Rb2PtNp3O12 (R-3m) by r2SCAN+U => E_form -2.43 eV/atom
YRhIrGa2 (I-4m2) by r2SCAN => E_form -0.84 eV/atom
C24H18Cl2N4O2 (P-1) by r2SCAN+rVV10 => E_form -0.17 eV/atom
Rb4Np3SbTe8 (R-3m) by r2SCAN+rVV10 => E_form -1.22 eV/atom